compound & space group & case & experimental value & functional & remark & result \\
\hline
tetragonal Ag$_{3}$TaTi$_{4}$ & P4/mmm & - & - & PBEsol & - & lowest optical phonon at the zone centre (negative if imaginary) 51.35 cm⁻¹ \\
A15 Cr$_{3}$Si & - & - & band gap = 0 eV (A15, metallic, no gap) & r²SCAN-L & - & calculated band gap 0.00 eV \\
rhombohedral Ca$_{3}$O$_{9}$W$_{2}$ & R$\bar{3}$m & - & - & PBEsol & doubtful & hole mass (harmonic mean over directions) 1.353 m_e \\
Ca3ZnAl3Ga2 & P-62m & on the lattice of Ca3ZnAl3Sn2 & - & LDA & - & density of states within about 0.2 eV of the Fermi level 0.504 states/eV per atom \\
BaAu3Ag2 & P6/mmm & - & - & MACE-MPA-0 (machine-learned potential) & - & shear modulus (Hill average) 20.91 GPa; Young's modulus (Hill average) 56.51 GPa; elastic constant C11 82.50 GPa; elastic constant C12 46.90 GPa; elastic constant C13 50.55 GPa; elastic constant C33 119.5 GPa \\
TaW3 & Cmcm & - & - & HISS & - & density of states within about 0.2 eV of the Fermi level 0.250 states/eV per atom \\
AlBN2 & P-4m2 & at 7.5 GPa & - & r2SCAN & doubtful: two programs disagree under PBEsol & lattice thermal conductivity along the c axis at 300 K 108.4 W/(m K) \\
L12 NbRu3 & Pm-3m & +2% uniaxial strain along [001] & - & r2SCAN & without LO-TO splitting & highest zone-center phonon frequency 201 cm-1 \\
LaAg2SnGe & I4mm & - & - & HISS & - & calculated band gap 0.00 eV \\
tetragonal MgNi & P4/mmm & - & - & PBEsol & without LO-TO splitting & highest zone-center phonon frequency 292 cm-1 \\
triclinic C$_{2}$F$_{6}$O$_{3}$ & P$\bar{1}$ & P = 1.5 GPa & - & PET-OMat-S+D3(BJ) (machine-learned potential) & without LO-TO splitting & highest zone-center phonon frequency 1232 cm-1 \\
SnSi7 & Cmm2 & - & - & r2SCAN & - & transverse speed of sound in a polycrystal 3.985 km/s; elastic Debye temperature 464.5 K \\
tetragonal AgF$_{4}$Lu & P4/mmm & - & - & PBEsol & - & formation energy -2.96 eV/atom \\
triclinic Ga$_{2}$MgSe$_{2}$Te$_{2}$ & P1 & - & - & r2SCAN & without LO-TO splitting & highest zone-center phonon frequency 278 cm-1 \\
rhombohedral Au$_{6}$NbTa$_{2}$ & R$\bar{3}$m & - & - & PBEsol & - & density of states within about 0.4 eV of the Fermi level 0.338 states/eV per atom; shear modulus (Hill average) 74.82 GPa; Young's modulus (Hill average) 201.0 GPa; highest zone-centre vibration of the computed cell 188.8 cm⁻¹; energy of mixing from NbAu2 and TaAu2 in the P6/mmm structure -1.617 meV/atom; Poisson's ratio (Hill average) 0.343 \\
tetragonal AgIn$_{5}$ & P4/mmm & - & - & LDA & - & formation energy 0.00 eV/atom \\